Computed values

According to ωB97M-V//ωB97X-D3(BJ), the gas-phase dissociation Ga(OEt)3⁻ → Ga(OEt)2 + OEt⁻ (remark: not checked against measurements) has a dissociation energy at 0 K of 2.90 eV.